Computed values

At the DFT-r2SCAN level, a Zn atom (bonded to 4 O at 1.94 to 2.02 Å) in amorphous InGaZnO4 (defect-free, quenched sample 5) (remark: such values missed their lab check; a learned potential made the glass; the sign means little, as η is near 1) shows a ⁶⁷Zn quadrupole coupling constant (C_Q) of -18.2 MHz and an asymmetry parameter of the nuclear quadrupole interaction of 0.98.